DFT results

Formula; System; Functional; Remark; Result
freestanding ZrO2 membrane with (101) faces and 5 cation layers, derived from the tetragonal P42/nmc polymorph; H2O adsorbed on both surfaces at 1 per 45 Å² each, indexed to lattice parameters 3.6, 3.6 and 5.2 Å; r2SCAN+rVV10; not checked against measurements; "change from the bulk in the spacing between cation layers 1 and 2 (counted from the surface, mean of both faces) -0.5 %; change from the bulk in the spacing between cation layers 2 and 3 (counted from the surface, mean of both faces) 0.0 %"
unsupported 8-cation-layer (011) slab cleaved from ferroelectric o-HfO2 (Pca21); P ∥ c, 1 × (O → 2 Cl) per face, 37 Å² cell; r2SCAN+rVV10; "not checked against measurements; it may have no barrier to the lower form; only metastable"; "change from the bulk in the spacing between cation layers 1 and 2 (counted from the polarization's positive face) -14.3 %; change from the bulk in the spacing between cation layers 2 and 3 (counted from the polarization's positive face) 8.5 %; change from the bulk in the spacing between cation layers 3 and 4 (counted from the polarization's positive face) -1.8 %; change from the bulk in the spacing between cation layers 4 and 5 (counted from the polarization's positive face) 2.9 %; change from the bulk in the spacing between cation layers 5 and 6 (counted from the polarization's positive face) -2.3 %; change from the bulk in the spacing between cation layers 6 and 7 (counted from the polarization's positive face) 13.7 %"